Simulation summary

| compound | system | method | remark | result |
|---|---|---|---|---|
| amorphous In-Ga-Zn-O (In:Ga:Zn = 5:1:3) | O atom (bonded to 2 In and 2 Zn; 3.29 Å from the defect) at an O vacancy holding two H (charge +2; as one H on metal and a hydroxyl; the missing O was bonded to 2 In and 1 Zn; nearest metals In at 2.0 Å, In at 2.1 Å, Zn at 2.3 Å, In at 3.2 Å and Zn at 3.3 Å) | DFT (r2SCAN) | such values missed their lab check; a learned potential made the glass | quadrupole coupling C_Q of ¹⁷O 2.32 MHz; field-gradient asymmetry η 0.74 |
| surface reaction C2H2(ads) → CHC(ads) + H(ads) on NiAl(110) (Al/Ni termination, Al precoverage 12.8 nm⁻²) | 0.94 nm² of surface per periodic cell | harmonic transition-state theory on rev-vdW-DF2 | this method missed its lab check on clean surfaces' barriers; the barrier may be too high, as the path starts above the reactants' lowest state | log10 of the forward rate constant in s⁻¹ (200 °C) -0.8; log10 of the forward rate constant in s⁻¹ (300 °C) 1.6; log10 of the forward rate constant in s⁻¹ (400 °C) 3.4; log10 of the reaction probability per collision from the gas (300 °C) 0.0 |